{"formula": "iridium", "sg": "Fm-3m, cubic", "case": "substitutional Al on the Ir site at the maximum of the generalized stacking fault energy (GSFE) curve for 1/6[11-2] slip on the (111) plane", "xc": "PBEsol on r2SCAN geometries", "remark": "not checked against measurements", "ΔE_seg (site adjacent to the fault plane, nearest position, negative = segregation favored) [eV]": -0.106, "minimum segregation energy among sites near the fault, negative if attractive [eV]": -0.084}